LuF3 (Pmmn), same cell size and shape as LaF3 by PBEsol → electron effective mass 0.48 mₑ
C12H4N2O2 (P-1) by r²SCAN+D3(BJ) (remark: doubtful: the gap is so narrow that the bands may be inverted) → electron effective mass 2.03 mₑ
Cd5Be3S7Te (Cm), -2% strain applied along the [010] axis by PBEsol → electron effective mass 0.19 mₑ
BeGa2Te4 (I-4), (001) plane strained biaxially by +2%, remaining dimensions unchanged by r²SCAN (remark: doubtful) → electron effective mass 0.45 mₑ
8H-ZnS by r²SCAN → electron effective mass 0.20 mₑ; vs lab value: ZnS (hexagonal (C6v)): electron mass 0.28 m_e (single crystal)
Au2AlGaO4 (R-3m) by HSE12s → electron effective mass 0.50 mₑ
B7As3Sb4 (R3), -1.2% equibiaxial strain in (0001) by GLLB-SC → electron effective mass 0.31 mₑ
Ag2CdSiS2Se2 (C2), -1.6% equibiaxial strain in (001) by PBEsol → electron effective mass 0.13 mₑ
Mo3Se3S2Te (Cm) by r²SCAN+D3(BJ) → electron effective mass 0.76 mₑ
C3H6N8 (P-1), at 0.5 GPa by HSEsol → electron effective mass 3.62 mₑ
rock-salt SrO (Fm-3m) by LDA → electron effective mass 0.50 mₑ; vs lab value: electron mass 0.77 m_e (polaron, Hall mobility)
Rb2CaSe2O8 (R-3m), (0001) plane strained biaxially by -2.25%, remaining dimensions unchanged by HSE06 → electron effective mass 0.48 mₑ
titanite-type CaGe2O5 (C2/c) by MVS → electron effective mass 0.36 mₑ
BaNbSbO6 (P312) by LDA → electron effective mass 0.63 mₑ
SnHgSe2 (I-42d) by HSE06 → electron effective mass 0.42 mₑ
Ag2O3 (Fdd2), -1% equibiaxial strain in (100) by r²SCAN → electron effective mass 0.87 mₑ